DFT results

Within DFT-PBEsol, the (001) surface of TiV5W6 (space group Immm) (19.5 Å film) is found to have a density of states within about 0.2 eV of the Fermi energy of 0.964 states/eV per atom.
the MnAuZn2 (100) surface (space group #119) (6.0 Å thick) was studied in DFT-HSE06 (remark: doubtful: it includes the strain energy of another functional's geometry), where its surface energy γ equals 1.08 J/m².
The (001) facet of Pu (plutonium) (space group #70) (10.5 Å thick) was studied in DFT-r2SCAN, where its calculated band gap E_g equals 0.00 eV. Experiment gives bulk Pu (γ, orthorhombic, Fddd) a band gap of 0 eV (metallic, no gap).
Within r2SCAN+D3(BJ), rhombohedral Bi2Te3 (space group R-3m) is found to have a cell parameter a of 4.393 Å, a lattice parameter c of 31.39 Å, a crystallographic density D_x of 7.605 g/cm³, an average distance from each atom to its closest neighbor of 3.100 Å and an average layer-to-layer distance of 10.46 Å. Experiment gives it a = 4.35, c = 30.3 Å (Sb2Te3 type) and a density of 7.7 g/cm³ (rhombohedral, 293 K).
the Pt2PdNi6 (100) surface (space group #136) (11.5 Å thick) was studied in PET-OMat-S (machine-learned potential), where its surface energy γ equals 2.27 J/m².
Within rSCAN, HfPt5Pb2 (space group #139) (remark: doubtful: it includes the strain energy of another functional's geometry) is found to have a heat of formation of -0.31 eV atom⁻¹.
Cs2AgPbCl6 (space group #225) was studied in DFT-HSE06, where its calculated band gap E_g equals 0.00 eV.
A 2D sheet of LiH2N (space group #15) (2-layer) was studied in MVS, where its CBM depth below vacuum equals 0.92 eV.
Within r2SCAN+rVV10, a sheet of Hf2VS4Se2 (space group C2/m) (1 layer) (remark: doubtful: it includes the strain energy of another functional's geometry) is found to have a heat of formation of -1.40 eV atom⁻¹.
A neutral zirconium monovacancy in ZrTiAu6 (space group #12) (32-atom supercell) was studied in DFT-PBEsol, where its density of states within about 0.4 eV of the Fermi energy equals 0.633 states/eV per atom.
the CoNiCu6 (11-20) surface (space group #160) (3.7 Å thick) was studied in DFT-PBEsol, where its average distance from each atom to its closest neighbor equals 2.391 Å, its separation of the film's two opposite outermost atomic planes equals 2.419 Å and its shortest interatomic contact equals 2.148 Å.
Within DFT-PBEsol, Hf3Mn2Fe (space group P4/mmm) is found to have a lowest optical phonon frequency at Γ (imaginary shown as negative) of 68.92 cm⁻¹.